DFT results

According to r²SCAN, Cu2GaNi2Zr (Imm2, no. 44) ((001)-plane biaxial strain: +1%, cell clamped out of plane) has a near-Fermi-level density of states (DOS, window half-width ≈ 0.2 eV) of 0.703 states/eV per atom, an E(ε) − E(0) of 2.934 meV per atom and a mean in-plane stress σ∥ (positive = tensile) of 3.444 GPa.

According to r²SCAN, RbBaAgVSe4 (I-4) has a formation energy of -1.16 eV per atom.